Hf2Zr3Zn intermetallic (P4/mmm); PET-OMat-S (machine-learned potential) (remark: without LO-TO splitting); highest Γ-point phonon frequency 177 cm-1